Calculated properties

formula, case, method, remark, ground-state q_Bader(Ta) [e], "QTAIM charge of Ta in the presence of the core hole, including the hole's charge [e]"
"bare θ-TaN(0001), ending in Ta", "surface Ta atom (bonded to 3 N, and to Ru of the adsorbate; level with the adsorbate-free surface's top heavy atom; one of 3 alike) beside reacted RuO4 (split into Ru (on Ta) and 4 × O (on Ta)), θ = 1.12 nm⁻²", r2SCAN on r2SCAN+rVV10 geometries, "the surface is metastable, as it has a lower form; other products may be lower", 1.05, 0.39
adsorbate-free Ta (110) facet, "surface Ta atom (bonded to 10 Ta, and to 3 C and Ru of the adsorbate; 0.1 Å above the adsorbate-free surface's top heavy atom) beside reacted Ru(EtCp)2 (split into C14H17Ru (on Ta) and H (on Ta)), θ = 0.81 nm⁻²", r2SCAN on r2SCAN+rVV10 geometries, other products may be lower, 0.60, -0.11